niobium tungsten selenide NbW₃Se₈ in Pmm2, No. 25
functional: GFN1-xTB (tight binding)
wavenumber of the lowest-lying optical phonon at the Brillouin zone centre (negative if imaginary): 20.47 1/cm

ordered ReS₀.₅Se₁.₅ in P-6m2, No. 187
functional: PBE+D3(BJ)
wavenumber of the lowest-lying optical phonon at the Brillouin zone centre (negative if imaginary): 17.47 1/cm

WSeTe, sheet
functional: r²SCAN
wavenumber of the lowest-lying optical phonon at the Brillouin zone centre (negative if imaginary): 140.4 1/cm

B₂GaN₂P in P3m1, No. 156
functional: PET-OMat-S (machine-learned potential)
wavenumber of the lowest-lying optical phonon at the Brillouin zone centre (negative if imaginary): 108.8 1/cm

AuCu3-type Sn₃Y in Pm-3m, No. 221, -3.6% strain along the [111] axis, no transverse cell relaxation
functional: GGA-PBEsol
wavenumber of the lowest-lying optical phonon at the Brillouin zone centre (negative if imaginary): 80.67 1/cm

SnS₂ (tin disulfide), isolated sheet
functional: GGA-PBE
wavenumber of the lowest-lying optical phonon at the Brillouin zone centre (negative if imaginary): 187.3 1/cm

WMo in Cmmm, -3.6% biaxial strain in the (001) plane, other dimensions held
functional: MACE-MPA-0 (machine-learned potential)
wavenumber of the lowest-lying optical phonon at the Brillouin zone centre (negative if imaginary): 174.9 1/cm

indium gallium phosphide InGa₂P₃ in P3m1, No. 156, biaxially strained by -1.2% in the (11-20) plane
functional: PET-OMAD-S (machine-learned potential)
wavenumber of the lowest-lying optical phonon at the Brillouin zone centre (negative if imaginary): 48.09 1/cm